Ir2AuTe4 [Fd-3m], neutral Te vacancy, 56-atom cell / optB88-vdW / electronic DOS in a window of about ±0.4 eV centered on the Fermi energy 0.388 states/eV per atom